DFT results

Crystal  Symmetry  System  Method  Result  measured
orthorhombic Sc2S2Te  Immm  (100) biaxial strain, ε = +4.5%  HSE06  theoretical direct gap E_g,dir 2.066 eV  -
rhombohedral Ra2LaSbO6  R-3  -  HSE06  theoretical direct gap E_g,dir 5.616 eV  -
zinc-blende SiGe  F-43m  -  evGW0@PBEsol  theoretical direct gap E_g,dir 2.613 eV  -
rhombohedral Pb2SnBr6  R-3m  at 2 GPa  HSE06  theoretical direct gap E_g,dir 2.813 eV  -
wurtzite GaAs  -  (11-20) biaxial strain, ε = -1.5%  TPSSh  theoretical direct gap E_g,dir 1.174 eV; E(ε) − E(0) 5.488 meV atom⁻¹; average in-plane normal stress (+ tensile, − compressive) -2.408 GPa  unstrained GaAs (sphalerite, F-43m): band gap 1.43 eV (at Γ)
K3PS4  I-43m  -  HSE06  theoretical direct gap E_g,dir 3.893 eV  -
monoclinic Hf2GePtS8  C2/m  cell parameters taken from Hf2SnPtS8  HSE06  theoretical direct gap E_g,dir 1.208 eV  -
rhombohedral HgCN2  R-3m  cell parameters taken from CdCN2  PBEsol0  theoretical direct gap E_g,dir 3.163 eV  -